When Ag2ZnSnTe4 (space group I-4) (+1.5% biaxial strain in the (001) plane) is calculated with SOGGA, the mean atomic volume is 31 Å3/atom.

We ran DFT-PBEsol on the tantalum molybdenum silicide TaMoSi (space group Fmmm, orthorhombic) and found that its frequency of the lowest Γ-point optical mode (negative values denote imaginary frequencies) is 117.6 cm-1, its λ is 0.806 and its average distance an electron travels between collisions at room temperature is 2.366 nm.

When the cadmium zinc tin selenide CdZnSnSe4 (space group I-4, tetragonal) is calculated with DFT-PBEsol, the frequency of the lowest Γ-point optical mode (negative values denote imaginary frequencies) is 57.00 cm-1.

We ran DFT-PBEsol on SrAu2AgZn2 (space group P-3m1) and found that its mean atomic volume is 20 Å3/atom.